Calculated properties

Q: What does r2SCAN meta-GGA give for an O atom (bonded to 1 In and 3 Ga; 2.78 Å from the defect) at an O vacancy with one H 2.7 Å away (charge -1; as H on metal; the missing O was bonded to 1 Ga and 2 Zn; the metals nearest to the vacant site are Ga at 1.4 Å, Zn at 1.8 Å, Ga at 2.9 Å, Zn at 3.4 Å and Ga at 3.7 Å) in InGaZnO4 (amorphous, low density, 5.53 g/cm³) (remark: not checked against measurements; a learned potential made the glass; metals trap two of the electrons, and in HSE06 such forms are almost never as stable as charge +1; without the cell's charged background, about 0.2 eV higher per unit of positive charge; with the core hole its sign may differ)?
A: The O 1s BE shift (initial state only) vs. mean O BE of the defect-free film is 0.59 eV and the O 1s binding energy shift in the initial-state approximation, relative to the same atom without the defect is 0.18 eV.

Q: What does r2SCAN+rVV10 give for the reaction In-O-H* + Ti(OMe)4 → In-O-Ti(OMe)3* + MeOH (next cycle's ligand exchange; following O-H* + InMe3 → O-InMe2* + CH4 and then O-InMe2* + H2O → O-InMe(OH)* + CH4 and then O-InMe(OH)* + H2O → O-In(OH)2* + CH4; the grafted In is bonded to one O and one OH of the surface) on α-cristobalite SiO2(101) with 4.9 single silanols per nm² (1.63 nm² cell) (remark: the starting surface has a lower form)?
A: The highest occupied level of the slab relative to the vacuum level after the reaction and removal of any gaseous product is -6.78 eV, the lowest unoccupied eigenvalue of the final-state slab (E_vac = 0, any gas-phase product removed) is -2.46 eV and the outward dipole moment change Δμ per cell after the reaction step, relative to the surface before it, excluding any gas-phase product is -0.15 e Å.